{"formula": "In4Al7GeAs10Sb2", "sg": "Pm", "case": "near configuration", "xc": "DFT (r2SCAN)", "shortest distance between the two Ge atoms [Å]": 4.179}